First-principles data

SiC (F-43m), Si on C's site at the intrinsic stacking fault on (111), charge 0, relative to its site in the bulk
functional: PBEsol on rescaled r²SCAN geometries (VASP)
remark: not checked against measurements
site energy (0.3 Å from the fault's middle towards the anion face, in hexagonal stacking): -0.023 eV
site energy (2.2 Å from the fault's middle towards the cation face, in hexagonal stacking): -0.001 eV
site energy (2.8 Å from the fault's middle towards the anion face, in cubic stacking): -0.025 eV

Si (Fd-3m), Sb substituting for Si at the (111) coherent twin boundary, 0 charge state, dopant plus its carrier as at high doping levels, with respect to its bulk site
functional: HSE06 on r²SCAN geometries (VASP)
remark: not checked against measurements; the cell has little or no gap
site energy (1.2 Å from the fault's middle, in hexagonal stacking): -0.043 eV
site energy (2.0 Å from the fault's middle, in cubic stacking): -0.025 eV

Ge (P6_3/mmc), Sn substituting for Ge at the I3-type (T2) stacking fault on the (0001) plane, defect charge 0, its bulk site taken as zero
functional: PBEsol on rescaled r²SCAN geometries (VASP)
remark: not checked against measurements
site energy (1.2 Å from the fault's middle, in hexagonal stacking): 0.009 eV
site energy (2.1 Å from the fault's middle, in cubic stacking): 0.023 eV